Simulation summary

| Crystal | Space group | System | Functional | Result |
|---|---|---|---|---|
| tetragonal Cu1 F8 K4 Mn1 | No. 123 | - | PBE+U | lattice parameter along the a axis 4.200 Å; c-axis length 13.23 Å |
| cubic Pd1 Pt1 Si1 | No. 216 | - | r²SCAN | V/N 15.4 Å³/atom |
| rhombohedral Mg4 O7 Zn3 | No. 166 | R-3m order with 43% unlike pairs | rigid-ion Morse (force field) | V/N 9.3 Å³/atom |
| YSc2In2N5 | Cmcm | - | GGA-PBEsol | heat of formation -1.09 eV atom⁻¹ |